We ran optB88-vdW//rev-vdW-DF2 on the reaction N2H4* → NH2NH* + H* on Ru(10-15) precovered with 1.2 dmpd per nm² (1.69 nm² cell, dmpd: 2,4-dimethylpentadienyl) (remark: the same calculation in rev-vdW-DF2 missed its lab check on clean surfaces' barriers; the clean surface's cell may differ in width) and found that its difference in gas-referenced transition-state energy between the covered and clean surfaces (covered − clean) is 0.18 eV.

We ran r2SCAN ΔSCF on beryllium incorporated on the silicon sublattice paired with phosphorus incorporated on the carbon sublattice in 4H-carborundum (4H polytype, charge +1, on the Si site with 4 C at 1.89 to 1.90 Å and the C site with 4 Si at 1.89 Å, atom: Si with 3 C at 1.85 to 1.88 Å and 1 P at 2.19 Å, 2.2 Å from the defect) (remark: such values missed their lab check; the ground state's spin is unsure; the frozen core may make Si's shifts 10 to 20% too large) and found that its initial-state Si 2p binding-energy shift with respect to the corresponding site in the pristine crystal is 0.42 eV.

When the band of the S-H stretch of SH bonded to Ge (one mode per cell) at the reacting site before the step S-H* + SiMe3(NMe2) → S-SiMe3* + HNMe2 on Ge(100)-(2×1), with one SH and one H on each dimer, and every SH on the same side of the row (1.3 nm² cell) is calculated with DFT-PBEsol (remark: not checked against measurements; rough, from few k-points), the in-plane IR intensity per cell (x + y) is 42 km/mol.

We ran B3LYP-D4/C-PCM with 12 explicit outer waters on the TeF5(OH)²⁻ ion in water solution (singlet with an octahedral ligand arrangement) and found that its d_avg(Te–F) is 2.215 Å, its average Te–O(hydroxide) bond length is 1.946 Å, its number of hydrogen bonds donated to outer-sphere water molecules is 1 and its no. of H-bonds accepted from outer H₂O is 8.

We ran RPBE on Pt/Cu(110) (single adatom) (remark: the same calculation in r2SCAN+rVV10 missed its lab check on barriers) and found that its lowest hopping diffusion barrier is 0.454 eV, its E_d (hopping, second easiest direction) is 1.733 eV and its exchange diffusion barrier with a surface atom is 0.288 eV.

When Li on W's site in amorphous Ta40W35Si25 (mean over sites) is calculated with PBEsol on r2SCAN geometries (remark: not checked against measurements; a learned potential made the glass; only 2 sites gave a value), the E_sub with μ_Li and μ_W set to the bulk elements is 0.54 eV.

When fluorine incorporated on the oxygen sublattice paired with nitrogen incorporated on the oxygen sublattice in hafnium dioxide (Pca2_1, No. 29) (charge -1, spin 1/2, on the O site with 3 Hf at a mean 2.10 Å and the O site with 4 Hf at a mean 2.18 Å, about C1 symmetry, nucleus: O with 3 Hf at 2.03 to 2.15 Å, 2.15 Å from the atom with the most spin) is calculated with hybrid DFT (HSE06) (remark: this charge is never the stable one; the electron may be partly the host's own), the site-projected net spin of p character (PAW sphere) is 0.021 electrons.

We ran PBEsol ΔSCF on r2SCAN geometries on germanium incorporated on the yttrium sublattice paired with an oxygen self-interstitial in cubic yttrium(III) oxide (charge +1, on the Y site with 6 O at 2.25 to 2.33 Å, atom: O with 1 O at 1.48 Å, 1 Ge at 1.92 Å and 2 Y at 2.48 to 2.69 Å, part of the defect) (remark: such values missed their lab check) and found that its O 1s BE shift vs. pristine crystal is 3.27 eV.

We ran transition-state theory on r2SCAN+rVV10 on a single Co adatom on Ir(111) with a quarter monolayer of Cl (remark: not checked against measurements; it has partly or wholly broken a bond of the surface; the slab's magnetism may be an artefact; the added element's arrangement is assumed; the prefactor is assumed, and may be tenfold off) and found that its k_hop per path along the easiest direction (T = 25 °C) is 3.7e+07 s⁻¹, its k_hop per path along the easiest direction (T = 100 °C) is 5.2e+08 s⁻¹, its k_hop per path along the easiest direction (T = 250 °C) is 1.1e+10 s⁻¹ and its k_hop per path along the easiest direction (T = 400 °C) is 6.8e+10 s⁻¹.

When the reaction of SiHClI2 with HCl to form SiCl2I2 and H2 in the gas phase is calculated with ωB97X-D3(BJ), the first reactant's reacting Si–H bond length is 1.47 Å, the Mayer's bond order for the reacting silicon-hydrogen bond in the first-listed reactant is 0.94, the net charge on the Si atom in reactant 1 by Hirshfeld partitioning is 0.25 e, the length of the hydrogen–chlorine bond that reacts in the second reactant is 1.28 Å and the MBO(H–Cl) for the reacting bond in the second reactant is 0.99.

We ran HISS on lithium incorporated on the aluminum sublattice in sapphire (aluminium oxide) (spin state with total moment 0 μB for defect charge 0 and 1 μB for defect charge -1) (remark: one vibration describes it poorly; such barriers missed their lab check, and real ones can be far lower) and found that its classical barrier for hole capture at charge state -1 (configuration-coordinate diagram) is 0.79 eV.

We ran hybrid DFT (HSE06) on chlorine incorporated on the oxygen sublattice paired with chlorine incorporated on the oxygen sublattice in cuprite (dicopper oxide) (lowest-energy configuration for each charge state) (remark: not checked against measurements) and found that its relaxation volume ΔV_rel of the 0 charge state is -2.1 Å3, its min. slope of formation energy vs. (001) biaxial tensile strain across orientational variants of the defect, charge 0 is -8 meV/%, its (dE_f/dε_∥)_max over orientations, (001) biaxial strain, tension positive, q = 0 is 24 meV/%, its dE_f/dε for uniaxial stress ∥ [110] (ε > 0 in tension, q = 0, min. over orientations) is -41 meV/% and its dE_f/dε for uniaxial stress ∥ [110] (ε > 0 in tension, q = 0, max. over orientations) is 57 meV/%.

When the dissociation of adsorbed NH into adsorbed H and N on Pt(111) is calculated with rev-vdW-DF2 (remark: this method missed its lab check), the intrinsic activation energy of the surface step, from the adsorbed reactant is 1.31 eV.

When an As vacancy in the interface region of Al2O3 on As-terminated GaAs(001) (6.5 Å into the GaAs from interface 1, the upper As-terminated (001) face of GaAs against Al2O3, at a site bonded to 4 Ga) is calculated with DFT (r2SCAN) (remark: one site in one model; the defect moves or rebonds away from this site; not converged with the cell's size; the same calculation in HSE06 missed its lab check), the energy of the -1/-3 transition level relative to the valence-band edge of GaAs is 0.50 eV.

We ran DFT (r2SCAN) on a V_O–F complex near the Al2O3/cation-terminated In0.5Ga0.5As(001) interface (distance into In0.5Ga0.5As from interface 1: 0.1 Å (upper cation-terminated (001) face of In0.5Ga0.5As, Al2O3 overlayer)) (remark: one site in one model; one charge is only metastable; includes a wider rearrangement of the stack; the same calculation in HSE06 missed its lab check) and found that its energy of the +1/0 transition level relative to the valence-band edge of In0.5Ga0.5As is 1.05 eV, its energy of the +1/-1 transition level relative to the valence-band edge of In0.5Ga0.5As is 0.82 eV and its energy of the 0/-1 transition level relative to the valence-band edge of In0.5Ga0.5As is 0.60 eV.

We ran r2SCAN+rVV10 on the band of the Si-O stretch of O bonded to Hf and Si (mixed with the Hf-O stretch of O bonded to Hf and Si; one mode per cell) at the reacting site before the step Hf-O-H* + AlMe3 → Hf-O-AlMe2* + CH4 (earlier: HfCl4 binds at O-H and loses Cl as HCl, then H2O replaces the grafted group's Cl with OH, releasing HCl (three times)) on Q³ α-cristobalite SiO2(101) surface (4.9 SiOH nm⁻²) (cell area 1.6 nm²) (remark: such values missed their lab check in r2SCAN+rVV10) and found that its harmonic vibrational frequency is 1052 1/cm and its harmonic frequency with H replaced by D is 1047 1/cm.

When the reaction N2H4* → 2 NH2* on Rh(211) precovered with 2.8 CH2CHCH2 per nm² (1.07 nm² cell) is calculated with optB88-vdW//rev-vdW-DF2 (remark: the same calculation in rev-vdW-DF2 missed its lab check on clean surfaces' barriers), the intrinsic activation energy of the surface step, from the adsorbed reactant is 0.41 eV, the activation energy of the reverse reaction from the separately adsorbed products is 2.09 eV and the difference in gas-referenced transition-state energy between the covered and clean surfaces (covered − clean) is 0.56 eV.

When an ordered alloy with Si on 1 of 8 In sites in InP (F-43m) (neutral In7SiP8 cell of symmetry F-43m) is calculated with DFT-PBEsol, the average lattice constant a (per host unit cell) is 5.826 Å.

When the removal of one surface atom as NH3(g) on H-covered GaN(10-10) at a coverage of 12.2 H atoms/nm², starting from the clean surface (0.99 nm² surface cell) is calculated with HSE06//r2SCAN+rVV10 (remark: not checked against measurements; an upper bound), the energy of removal at the most favourable site found, using surface ligands where any are needed is 3.58 eV.

When magnesium incorporated on the aluminum sublattice paired with zinc incorporated on the aluminum sublattice in w-aluminium nitride (charge -1, spin 1/2, about Cs symmetry, nucleus: Zn with 4 N at 1.97 to 2.11 Å, part of the defect, 2.11 Å from the atom with the most spin) is calculated with hybrid DFT (HSE06) (remark: the isotropic part lacks core polarization), the ⁶⁷Zn isotropic hyperfine interaction A_iso is -46.6 MHz and the axial hyperfine parameter b(⁶⁷Zn) (where A∥ = a + 2b) is 8.80 MHz.

We ran r2SCAN on HSE06 geometries on titanium incorporated on the zirconium sublattice paired with an oxygen monovacancy in monoclinic zirconium oxide (charge -1, spin 1/2, on the O site with 3 Zr at a mean 2.09 Å, about C1 symmetry, nucleus: Zr with 6 O at 2.04 to 2.29 Å, 3.36 Å from the atom with the most spin) (remark: hardly checked against measurements for such a metal; the isotropic part lacks core polarization; in a test radical the isotropic part was over 25% off the all-electron value) and found that its ⁹¹Zr anisotropic hyperfine coupling constant b (A∥ = a + 2b) is -2.39 MHz.

We ran r2SCAN ΔSCF on r2SCAN+rVV10 geometries on a surface Ga atom (bonded to 3 As, and to O of the adsorbate; 0.6 Å below the adsorbate-free surface's top heavy atom) beside intact adsorbed RuO4 on clean In0.5Ga0.5As(110) (surface coverage 0.69 nm⁻²) (remark: its lab check passed, but had no case like this; the alloy is an ordered stand-in; a bond of the surface opens) and found that its XPS chemical shift of Ga 2p3/2 from the substrate component is -0.12 eV, its Ga 2p3/2 initial-state shift vs. the substrate line is -0.41 eV and its Ga 2p3/2 final-state shift vs. the substrate line is 0.29 eV.

When interstitial N in the subsurface of Si-terminated NbSi2(10-12) (5 N adatoms per cell (4.9 nm⁻²), the most weakly bound one moved to its preferred subsurface site no deeper than 2.15 Å while the rest remain adsorbed) is calculated with r2SCAN+rVV10 on rescaled rev-vdW-DF2 geometries (remark: the same calculation in rev-vdW-DF2 missed its lab check on pure metals), the energy with respect to surface-adsorbed N is 0.64 eV.

We ran hybrid DFT (HSE06) on interstitial O near the interface of amorphous Al2O3 on amorphous InGa3Zn2O8 (5.8 Å into the amorphous InGa3Zn2O8 from interface 1, bonded to 1 O at charge +2, bonded to 1 Ga + 2 In + 1 Zn at charge -2) (remark: one site in one model; the glass itself may hold the carrier; this method missed its lab check; includes rebonding) and found that its optical (vertical) transition level ε_opt(+2→+1) with respect to the valence band maximum of amorphous InGa3Zn2O8 is 2.91 eV, its E_rel (q: +2 → +1, after the vertical transition) is 1.97 eV and its ΔQ between the relaxed geometries of charge states +2 and +1 is 8.1 amu^½ Å.